r²SCAN run on tetragonal Rh2PdZn3 (P4/mmm), pressure: 8 GPa finished: lowest optical phonon at the zone centre (negative if imaginary) = 114.1 cm⁻¹
PBEsol run on hexagonal KLaPo2 (P6_3/mmc) finished: lowest optical phonon at the zone centre (negative if imaginary) = 21.72 cm⁻¹
CAM-B3LYP run on cubic LaFeF6 (Fm-3m), (110) in-plane biaxial strain of -1.6% finished: lowest optical phonon at the zone centre (negative if imaginary) = -52.29 cm⁻¹
PBEsol run on hexagonal Nb3CoAl3Si2 (P-62m) finished: lowest optical phonon at the zone centre (negative if imaginary) = 162.6 cm⁻¹, resistivity from phonons at 300 K (in the basal plane) = 55.35 μΩ cm, resistivity from phonons at 300 K (along c) = 32.03 μΩ cm, electron-phonon coupling constant λ = 0.246, electrons' mean free path at 300 K = 6.061 nm
PET-OMat-S (machine-learned potential) run on rhombohedral InGa2BP4 (R3m), +1% biaxial (0001) strain at constant perpendicular cell length finished: lowest optical phonon at the zone centre (negative if imaginary) = 51.10 cm⁻¹
PBEsol run on cubic Sc2ZnIn (Fm-3m) finished: lowest optical phonon at the zone centre (negative if imaginary) = 127.7 cm⁻¹
SevenNet-l3i5 (machine-learned potential) run on monoclinic SrPbCdO2Br2 (Cm), in the unit cell of BaPbCdO2Br2 finished: lowest optical phonon at the zone centre (negative if imaginary) = 15.58 cm⁻¹
PBEsol run on monoclinic In2BNAs2 (Cm) finished: lowest optical phonon at the zone centre (negative if imaginary) = 52.11 cm⁻¹